Calculated properties

Compound; Symmetry; Case; Functional; Site-projected net spin of p character (PAW sphere) [electrons]
monoclinic HfO2; P21/c; C on O's site next to F on O's site, charge +2, spin 1/2, on the O site with 3 Hf at a mean 2.08 Å and the O site with 3 Hf at a mean 2.08 Å, about C1 symmetry, nucleus: O with 1 C at 1.45 Å and 3 Hf at 2.20 to 2.21 Å, 1.45 Å from the atom with the most spin; HSE06 hybrid DFT; 0.047